First-principles data

Within r²SCAN, Ac<sub>4</sub>N<sub>2</sub>Se<sub>3</sub> [C2/m, No. 12] is found to have a ΔH<sub>f</sub> of -2.03 eV per atom.
Within MACE-MPA-0 (machine-learned potential), intermetallic W<sub>5</sub>Fe [P4/mmm, No. 123] is found to have a ΔH<sub>f</sub> of 0.09 eV per atom.
Within HSE06, HfZrVN3 [P-6m2] (remark: doubtful: it includes the strain energy of another functional's geometry) is found to have a ΔH<sub>f</sub> of -1.39 eV per atom.
Cs3KAu2P2 [Pm] was studied in PET-MAD-S 1.6 (machine-learned potential), where its ΔH<sub>f</sub> equals -0.57 eV per atom.
intermetallic CrCo<sub>2</sub>Ni<sub>2</sub> [C2/m, No. 12] was studied in PET-OMat-S (machine-learned potential), where its ΔH<sub>f</sub> equals 0.04 eV per atom.
the indium gallium nitride In<sub>2</sub>Ga<sub>5</sub>N<sub>7</sub> [I-4m2, No. 119] was studied in PET-OMAD-S (machine-learned potential), where its ΔH<sub>f</sub> equals -0.40 eV per atom.
intermetallic YHfAl [P4/nmm, No. 129] was studied in GGA-PBEsol, where its ΔH<sub>f</sub> equals -0.23 eV per atom.
Within r2SCAN+rVV10, the lithium rhenium chloride Li<sub>2</sub>ReCl<sub>6</sub> [R-3, No. 148] is found to have a ΔH<sub>f</sub> of -1.48 eV per atom.
Within SCAN, LaTi2Ga4 [I4/mmm] (remark: doubtful: it includes the strain energy of another functional's geometry) is found to have a ΔH<sub>f</sub> of -0.57 eV per atom.
Au<sub>2</sub>Sr<sub>4</sub>AsP [P2/m, No. 10] was studied in MS1, where its ΔH<sub>f</sub> equals -0.92 eV per atom.
the potassium yttrium oxide KYO<sub>2</sub> [P6<sub>3</sub>/mmc, No. 194] was studied in HSE06 (remark: doubtful: it includes the strain energy of another functional's geometry), where its ΔH<sub>f</sub> equals -2.85 eV per atom.
TlCl<sub>2</sub>Br [Cm, No. 8] was studied in r²SCAN (remark: doubtful: it includes the strain energy of another functional's geometry), where its ΔH<sub>f</sub> equals -0.81 eV per atom.